Computed values

compound; system; functional; Bader net charge on the adsorbed molecule or its fragments [e]; adsorption-induced work function change [eV]
butanal adsorbed on W(110), with half a layer of O in threefold hollows (2×1); associative (non-dissociative) adsorption at 0.88 nm⁻²; r2SCAN+rVV10; -0.83; -0.25